First-principles data

At the r2SCAN + spin-orbit coupling level, ordered Ba0.5Sr0.5Te in No. 166 shows an energy separation between the VBM and the split-off band of 0.84 eV, a spin-splitting energy ΔE (VB) of 0.00 meV, a linear spin-splitting coefficient for holes of 0.00 eV Å, a SOC-induced conduction-band spin splitting of 0.00 meV and a spin-splitting parameter α of the conduction band of 0.00 eV Å. At the r2SCAN + spin-orbit coupling level, Ba2ZrSnO6 in Fm-3m shows an energy separation between the VBM and the split-off band of 0.018 eV, a spin-splitting energy ΔE (VB) of 0.00 meV, a linear spin-splitting coefficient for holes of 0.00 eV Å, a SOC-induced conduction-band spin splitting of 0.00 meV and a spin-splitting parameter α of the conduction band of 0.00 eV Å. According to r2SCAN + spin-orbit coupling, KAt (potassium astatide) in No. 225 has an energy separation between the VBM and the split-off band of 3.07 eV, a spin-splitting energy ΔE (VB) of 0.00 meV, a linear spin-splitting coefficient for holes of 0.00 eV Å, a SOC-induced conduction-band spin splitting of 0.00 meV and a spin-splitting parameter α of the conduction band of 0.00 eV Å. According to r2SCAN + spin-orbit coupling, Mg6Se5S in C2/m has an energy separation between the VBM and the split-off band of 0.37 eV, a spin-splitting energy ΔE (VB) of 0.00 meV, a linear spin-splitting coefficient for holes of 0.00 eV Å, a SOC-induced conduction-band spin splitting of 0.00 meV and a spin-splitting parameter α of the conduction band of 0.00 eV Å. According to r2SCAN + spin-orbit coupling, As2 Ca1 Mg2 in No. 164 has an energy separation between the VBM and the split-off band of 0.28 eV, a spin-splitting energy ΔE (VB) of 0.00 meV, a linear spin-splitting coefficient for holes of 0.00 eV Å, a SOC-induced conduction-band spin splitting of 0.00 meV and a spin-splitting parameter α of the conduction band of 0.00 eV Å. According to r2SCAN + spin-orbit coupling, BaCaHfSnO6 in F-43m has an energy separation between the VBM and the split-off band of 0.018 eV, a spin-splitting energy ΔE (VB) of 0.00 meV and a SOC-induced conduction-band spin splitting of 0.00 meV. According to r2SCAN + spin-orbit coupling, Ba2 Hf1 S6 Ti1 in No. 225 has an energy separation between the VBM and the split-off band of 0.047 eV, a spin-splitting energy ΔE (VB) of 0.00 meV, a linear spin-splitting coefficient for holes of 0.00 eV Å, a conduction-band split-off energy of 0.075 eV and a SOC-induced conduction-band spin splitting of 0.00 meV. At the r2SCAN + spin-orbit coupling level, Ba1 La1 Li1 O6 Te1 in No. 216 shows an energy separation between the VBM and the split-off band of 0.018 eV, a spin-splitting energy ΔE (VB) of 0.00 meV and a SOC-induced conduction-band spin splitting of 32 meV. At the r2SCAN + spin-orbit coupling level, Fe1 Hf1 Ru1 Si1 in No. 216 shows an energy separation between the VBM and the split-off band of 0.019 eV, a spin-splitting energy ΔE (VB) of 0.00 meV and a SOC-induced conduction-band spin splitting of 0.00 meV. According to r2SCAN + spin-orbit coupling, Cd1 Mg2 Se3 in No. 9 has an energy separation between the VBM and the split-off band of 0.36 eV, a spin-splitting energy ΔE (VB) of 0.00 meV and a SOC-induced conduction-band spin splitting of 0.00 meV. At the r2SCAN + spin-orbit coupling level, Fr4 Se4 Ti1 in No. 121 shows an energy separation between the VBM and the split-off band of 0.31 eV, a spin-splitting energy ΔE (VB) of 6 meV, a linear spin-splitting coefficient for holes of 0.11 eV Å, a SOC-induced conduction-band spin splitting of 2 meV and a spin-splitting parameter α of the conduction band of 0.05 eV Å. According to r2SCAN + spin-orbit coupling, As1 Cd1 P1 Sn1 in No. 9 has an energy separation between the VBM and the split-off band of 0.19 eV, a spin-splitting energy ΔE (VB) of 5 meV, a linear spin-splitting coefficient for holes of 0.72 eV Å, a SOC-induced conduction-band spin splitting of 4 meV and a spin-splitting parameter α of the conduction band of 0.57 eV Å. At the r2SCAN + spin-orbit coupling level, PbS2 (lead(IV) sulfide) in No. 205 shows an energy separation between the VBM and the split-off band of 0.048 eV, a spin-splitting energy ΔE (VB) of 0.00 meV, a linear spin-splitting coefficient for holes of 0.00 eV Å, a SOC-induced conduction-band spin splitting of 0.00 meV and a spin-splitting parameter α of the conduction band of 0.00 eV Å. At the r2SCAN + spin-orbit coupling level, Y2HgS4 in Fd-3m shows an energy separation between the VBM and the split-off band of 0.054 eV, a spin-splitting energy ΔE (VB) of 0.00 meV, a linear spin-splitting coefficient for holes of 0.00 eV Å, a SOC-induced conduction-band spin splitting of 0.00 meV and a spin-splitting parameter α of the conduction band of 0.00 eV Å. At the r2SCAN + spin-orbit coupling level, Ce1 F12 Pd3 Rb2 in No. 166 shows an energy separation between the VBM and the split-off band of 0.28 eV, a spin-splitting energy ΔE (VB) of 0.00 meV, a linear spin-splitting coefficient for holes of 0.00 eV Å, a SOC-induced conduction-band spin splitting of 0.00 meV and a spin-splitting parameter α of the conduction band of 0.00 eV Å. According to r2SCAN + spin-orbit coupling, Ca1 Sc2 Se4 in No. 63 has an energy separation between the VBM and the split-off band of 0.34 eV, a spin-splitting energy ΔE (VB) of 0.00 meV, a linear spin-splitting coefficient for holes of 0.00 eV Å, a SOC-induced conduction-band spin splitting of 0.00 meV and a spin-splitting parameter α of the conduction band of 0.00 eV Å. At the r2SCAN + spin-orbit coupling level, CdS (cadmium sulfide) in No. 223 shows an energy separation between the VBM and the split-off band of 0.050 eV, a spin-splitting energy ΔE (VB) of 0.00 meV, a linear spin-splitting coefficient for holes of 0.00 eV Å, a SOC-induced conduction-band spin splitting of 0.00 meV and a spin-splitting parameter α of the conduction band of 0.00 eV Å. According to r2SCAN + spin-orbit coupling, LaYZr2O7 in Imma has an energy separation between the VBM and the split-off band of 0.076 eV, a spin-splitting energy ΔE (VB) of 0.00 meV, a linear spin-splitting coefficient for holes of 0.00 eV Å, a SOC-induced conduction-band spin splitting of 0.00 meV and a spin-splitting parameter α of the conduction band of 0.00 eV Å. According to r2SCAN + spin-orbit coupling, As4 Cd1 In2 Si1 in No. 121 has an energy separation between the VBM and the split-off band of 0.31 eV, a spin-splitting energy ΔE (VB) of 2 meV, a linear spin-splitting coefficient for holes of 0.21 eV Å and a SOC-induced conduction-band spin splitting of 0.00 meV. According to r2SCAN + spin-orbit coupling, double perovskite Ba2InSbO6 has an energy separation between the VBM and the split-off band of 0.018 eV, a spin-splitting energy ΔE (VB) of 0.00 meV, a linear spin-splitting coefficient for holes of 0.00 eV Å, a SOC-induced conduction-band spin splitting of 0.00 meV and a spin-splitting parameter α of the conduction band of 0.00 eV Å. At the r2SCAN + spin-orbit coupling level, Sr2GaSbO6 in Fm-3m shows an energy separation between the VBM and the split-off band of 0.019 eV, a spin-splitting energy ΔE (VB) of 0.00 meV, a linear spin-splitting coefficient for holes of 0.00 eV Å, a SOC-induced conduction-band spin splitting of 0.00 meV and a spin-splitting parameter α of the conduction band of 0.00 eV Å. According to r2SCAN + spin-orbit coupling, Hf2Ni2InSb in I-42d has an energy separation between the VBM and the split-off band of 0.10 eV, a spin-splitting energy ΔE (VB) of 0.00 meV and a SOC-induced conduction-band spin splitting of 0.00 meV. At the r2SCAN + spin-orbit coupling level, half-Heusler LiMgP in F-43m shows an energy separation between the VBM and the split-off band of 0.052 eV, a spin-splitting energy ΔE (VB) of 0.00 meV and a SOC-induced conduction-band spin splitting of 0.00 meV. According to r2SCAN + spin-orbit coupling, CdGa2SnAs4 in I-42m has an energy separation between the VBM and the split-off band of 0.32 eV, a spin-splitting energy ΔE (VB) of 0.00 meV, a linear spin-splitting coefficient for holes of 0.12 eV Å, a SOC-induced conduction-band spin splitting of 0.00 meV and a spin-splitting parameter α of the conduction band of 0.15 eV Å.